Q: What does phonons alone in PBEsol, with the spins held in order, at 300 K give for MnPd3 (P63/mmc)?
A: The phonon-limited electrical resistivity at 300 K is 12.23 μΩ·cm and the electron MFP for e-ph scattering ℓ_e-ph(300 K) is 18.5 nm.